rock-salt magnesia, vacancy on the oxygen sublattice adjacent to a boron-on-magnesium substitution (V_O–B_Mg), charge +2, spin 1/2, about Cs symmetry, nucleus: O with 6 Mg at 2.05 to 2.12 Å, 2.1 Å from the atom with the most spin, mean of 2 alike by PBEsol on HSE06 geometries → isotropic ¹⁷O HFCC -21.1 MHz, electron–nuclear dipolar coupling constant T for ¹⁷O (A∥ = A_iso + 2T) -3.38 MHz, ¹⁷O CQ -0.47 MHz, local spin population from Voronoi analysis 0.024 electrons
single Hf atom adsorbed at an A-type, square-microfaceted step of Ru(0001) by RPBE (remark: the same calculation in r2SCAN+rVV10 missed its lab check on barriers) → diffusion barrier for hops on the terrace above the step 0.307 eV, activation energy for adatom hopping along the foot of the step 0.595 eV, interlayer hopping barrier Ea, upper step edge → lower terrace 0.752 eV, additional step-edge barrier for hopping down, taken as descent saddle energy minus terrace saddle energy 0.823 eV, step-descent barrier by exchange, from the upper step edge 0.385 eV, Ehrlich–Schwöbel barrier via atomic exchange (saddle-point energy at the step minus that on the terrace) 0.456 eV
thermal ALD of CoSi on Co/Si-terminated CoSi(100) from CoCp(CO)2, then SiH2Cl2, doses: 10 Pa for 2 s then 100 Pa for 10 s, with 5 s purges by a mean-field microkinetic model on RPBE//rev-vdW-DF2 (worse than guessing on published processes) (remark: this model missed its lab check; growth from the precursor alone may be false; the model has no sink for the precursor's carbon, so any that stays limits growth; some by-products' volatility is assumed; no growth of CoSi, with solid C favoured; that may be false, as this functional puts deposition too far uphill) → net Co deposition per ALD cycle at 100 °C 0.00 atoms/nm², net Si deposition per ALD cycle at 100 °C 0.0050 atoms/nm²
an In vacancy with added 2 H near the interface of amorphous HfO2 on amorphous In2O3, 0.8 Å into the amorphous In2O3 from interface 1 by HISS (remark: one site in one model; a metastable level in HSE06; the glass itself may hold the carrier; involves a charge at which the stack's own anions bond to each other; the same calculation in HSE06 missed its lab check) → ε(+1/0) − E_VBM, a-In₂O₃ 1.99 eV
rutile germanium oxide, aluminum-on-germanium substitution (Al_Ge), spin-polarized, total moment 1 μB at charge state 0 and 0 μB at charge state -1 by DD-r2SCAN (remark: the carrier changes its orbital on the way; such barriers missed their lab check, and real ones can be far lower) → classical activation energy for electron capture at charge 0, from the CC diagram 1.17 eV
reaction H₃PO₄ + SiF₃(OAl(OH)₂(H₂O)) → SiF₃(OP(O)(OH)₂) + Al(OH)₃(H₂O) in aqueous solution, in pure water, 1 M undissociated molecules, continuum solvation only by r2SCAN-D4/SMD//B3LYP-D4 (remark: checked against only a few measurements) → free energy of reaction ΔGr (T = 25 °C) 52.1 kJ/mol
the reactant complex of the gas-phase abstraction Pt(acac)2 + NH2 → Pt(CH3C(O)CHC(CH2)O)(acac) + NH3, doublet; acac: acetylacetonate by ωB97X-D3(BJ) → d(C–H) for the bond broken by the reaction 1.10 Å, C–H Mayer BO (bond cleaved in the reaction) 0.95, d(N–H) for the bond formed by the reaction 2.94 Å, Mayer bond order of the new N–H bond made by the reaction 0.00
wet-etch step in which aqueous F⁻ together with NH₄⁺ breaks the Si-O bond of Si(OSiH₃)(OH)F-OSiH₃ (cluster model for SiO₂), associative route in 1 M pre-associated etchant with 3 extra explicit solvent waters by ωB97M-V/SMD//B3LYP-D4 (remark: this method missed its lab check) → gas-phase electronic contribution to ΔG‡ at 25 °C 45.1 kJ/mol, implicit solvation contribution to the free energy barrier at 25 °C 31.3 kJ/mol, contribution of the zero-point energy change to the free energy of activation at 25 °C -11.4 kJ/mol, thermal enthalpy part of the Gibbs energy barrier at 25 °C -0.2 kJ/mol, entropy term (-TΔS) of the free energy barrier at 25 °C -1.0 kJ/mol
Rh in Fm-3m, cleavage through a sheet of Ti on Rh sites in the (111) plane, 4.0 Ti per nm² or 1 per 4 primitive cells of the plane, neutral cell, cut between atomic planes 2.19 Å apart by DFT-r2SCAN (remark: r2SCAN probably overstates the clean faces' magnetism) → largest magnetic moment on any atom after rigid separation by 2.2 Å 0.50 μ_B, maximum atomic moment m_max in the large-separation limit of rigid cleavage 0.49 μ_B
bare C54-TiSi2(001), N atom (bonded to 2 C and Ta, and to Ti of the surface; one of 2 alike) of intact adsorbed Ta(NtBu)(NEt2)3, coverage 0.64 per nm² by RPBE ΔSCF on r2SCAN+rVV10 geometries (remark: its lab check passed, but had no case like this; the thin slab distorts; the surface is metastable, as it has a lower form; partly dissociated, with a bond stretched by over 18%; at best metastable, as a reacted form is lower; a bond of the surface opens) → N 1s core-level binding energy relative to EF (calibrated against one experimental peak) 398.15 eV
SiH3SiHSiH3 adsorbed on Si-terminated Mo3Si(110) precovered with 8.9 Si per nm², 1.35 nm² cell by optB88-vdW//rev-vdW-DF2 (remark: the same calculation in rev-vdW-DF2 missed its lab check on clean surfaces; an adsorbate has partly split) → shift in adsorption energy vs. the clean surface (positive if weaker) 0.82 eV
zinc-blende gallium(III) phosphide in F4̄3m, no. 216, vacancy on the gallium sublattice adjacent to an oxygen-on-phosphorus substitution (V_Ga–O_P), charge 0, spin 1, about C3v symmetry, nucleus: Ga with 4 P at 2.36 to 2.37 Å, 4.65 Å from the atom with the most spin, mean of 3 alike by DFT-HSE06 (remark: the isotropic part lacks core polarization) → isotropic hyperfine parameter a(⁶⁹Ga) -4.89 MHz, ⁶⁹Ga anisotropic hyperfine parameter b (A∥ = a + 2b) -0.13 MHz
short-circuited Ru(0001)/ZrO₂(111)/Ru(0001) capacitor with a polar Pca2_1 film, 6 cation planes thick, hcp Ru strained to fit the film, abrupt single-domain model, polarization counted from cubic fluorite, with 1 O removed for each outermost cation at its top interface, polarized toward the top interface by TASK on r2SCAN+rVV10 geometries (remark: not checked against measurements) → n-type Schottky barrier shift at the top interface with respect to the stoichiometric case -0.81 eV
AlN(0001), with OH on three in four of the top Al atoms and H2O on the rest, recoil ejection of Al(OH2) from the surface, kick along the outward normal to the group Al(OH2) as a whole, which has 3 Al-N bonds to the surface and whose Al lies 2.36 Å below the highest atom, 1.00 nm² cell at 0 K by DFT-r2SCAN → mean Al-N bond length between it and the substrate before the kick 1.87 Å, r(Al–O) within the group, before the kick 1.86 Å, average intra-group O-H bond length before the kick 1.01 Å, total QTAIM charge of the group prior to recoil 2.36 e, atoms-in-molecules (AIM) charge on the kicked Al before the impulse 2.41 e, mean Bader charge on the bonded N neighbors before the kick -2.38 e
amorphous Al₂O₃ bearing 7.2 OH groups per square nanometer, C atom (in a molecule with no bond to the surface; bonded to O and Ru; one of 3 alike) of intact adsorbed tricarbonyl(1,3-cyclohexadiene)ruthenium, adsorption density 0.90 nm⁻² by HSE06 ΔSCF on r2SCAN+rVV10 geometries (remark: its lab check passed, but had no case like this; one small patch, and a learned potential made the glass; the surface is metastable, as it has a lower form) → C 1s BE (vs. E_vac of the adsorbate-free surface, one-point calibration to experiment) 293.25 eV
amorphous In-Ga-Zn oxide (In:Ga:Zn = 2:3:1), Ga atom (bonded to 4 O; 3.82 Å from the defect) at an O vacancy holding one H (charge +1; as H on metal; the missing O was bonded to 1 In and 2 Ga; nearest metals Ga at 1.8 Å, In at 1.9 Å, Ga at 2.8 Å, Ga at 3.3 Å and Ga at 3.4 Å) by HSE06 on r2SCAN geometries (remark: such values missed their lab check; a learned potential made the glass) → ⁷¹Ga quadrupole coupling constant (C_Q) 28.0 MHz
a-InGaZnO (In:Ga:Zn = 3:2:1), O atom (bonded to 3 In and 1 Ga at 1.87 to 2.32 Å), pristine structure from quench run 7 by r2SCAN with semicore states (remark: such values missed their lab check; a learned potential made the glass) → ¹⁷O NMR quadrupolar coupling parameter C_Q 4.35 MHz
gas-phase protolysis Pt(acac)2 + (CH3)3CNH2 → Pt((CH3)3CNH)(acac) + Hacac, Hacac: acetylacetone (enol), acac: acetylacetonate by transition-state theory with Eckart tunneling on r2SCAN-D4//ωB97X-D3(BJ) (remark: the same calculation in ωB97M-V missed its lab check on rates) → decadic logarithm of the reaction rate constant in cm³ per molecule per second at 100 °C in the high-pressure limit -27.0, decadic logarithm of the reaction rate constant in cm³ per molecule per second at 200 °C in the high-pressure limit -24.0, decadic logarithm of the reaction rate constant in cm³ per molecule per second at 300 °C in the high-pressure limit -22.5, decadic logarithm of the reaction rate constant in cm³ per molecule per second at 400 °C in the high-pressure limit -21.4
near-interface N_O in an a-SiO₂/a-InGaZnO₄ stack, at a depth of 0.8 Å in amorphous InGaZnO₄ from interface 1, with 1 Ga, 1 In and 1 Si nearest neighbors by HISS (remark: one site in one model; includes a wider rearrangement of the stack; not converged with the cell's size; an unsure charge correction; the same calculation in HSE06 missed its lab check) → effective correlation energy U (negative for negative-U behavior), charge state +4 -1.01 eV, effective correlation energy U (negative for negative-U behavior), charge state +3 0.62 eV
SiHI₂ on Si-terminated tetragonal MoSi₂(112) with 14.5 preadsorbed F atoms per nm², slab cell with a surface area of 1.24 nm² by rev-vdW-DF2 (remark: the surface itself rearranges; the layer rearranges into a higher form than its reference, and a lower one may exist; an adsorbed state may be short-lived; the layer has a lower arrangement that the search missed; may include a further rebuilding of the surface) → Bader charge on the adsorbate (net) 0.23 e, ΔΦ_ads -0.76 eV, highest adsorbate normal-mode frequency (harmonic approximation) 2217 cm^-1
2H-tungsten(IV) selenide, phosphorus-on-selenium substitution adjacent to a niobium-on-tungsten substitution (P_Se–Nb_W), 2H polytype, at the measured lattice, charge 0, Cs symmetry, local vibrational mode: the 3rd highest of 3, mainly a stretch of W-P by RPBE → harmonic frequency 347 cm^-1
amorphous In-Zn-O with In:Zn = 1:3, Zn atom (bonded to 4 O; 3.68 Å from the defect) at an O vacancy (charge +2; the missing O was bonded to 2 In and 2 Zn; nearest metals In at 2.4 Å, In at 2.5 Å, Zn at 2.5 Å, Zn at 2.9 Å and Zn at 2.9 Å) by DFT-r2SCAN (remark: not checked against measurements; a learned potential made the glass; without the cell's charged background, about 0.2 eV higher per unit of positive charge; with the core hole its sign may differ) → Zn 1s binding energy shift in the initial-state approximation, relative to the Zn mean in the pristine film -0.22 eV, initial-state ΔBE(Zn 1s) vs. the same atom without the defect -0.02 eV
interstitial Si near the interface of SiO2 on Si(001) (model 3), 0.2 Å into the amorphous SiO2 from interface 1, bonded to 2 O + 2 Si at charge +2, bonded to 1 O + 2 Si at charge 0, Fermi level at the VBM of Si, against Si by DFT-HSE06 (remark: one site in one model; not checked against measurements) → E_form(q = +2) 2.73 eV, E_form(q = 0) 2.33 eV
palladium in Fm3̄m, no. 225, F bound to a monovacancy by DFT-r2SCAN (remark: not checked against measurements; run without spin, though r2SCAN would give the crystal moments) → base-10 logarithm of the number of vacancies per host atom needed to bind half of the fluorine atoms at 100 °C -33.1, base-10 logarithm of the number of vacancies per host atom needed to bind half of the fluorine atoms at 400 °C -19.3, base-10 logarithm of the number of vacancies per host atom needed to bind half of the fluorine atoms at 800 °C -12.9